Calculated properties

amorphous InGaZnO4 with a low mass density of 5.24 g cm⁻³, O atom (bonded to 2 In and 2 Zn; to 2 In and 1 Zn without the defect; 3.00 Å from the defect) at an O vacancy holding two H (charge 0; as two H on metals; the missing O was bonded to 2 Ga and 2 Zn; nearest metals Ga at 1.8 Å, Zn at 2.1 Å, Ga at 2.7 Å, Zn at 2.7 Å and Zn at 3.6 Å); HSE06 on r²SCAN geometries (remark: such values missed their lab check; a learned potential made the glass; includes a lasting rearrangement of the glass); ¹⁷O quadrupole coupling constant (C_Q) 2.94 MHz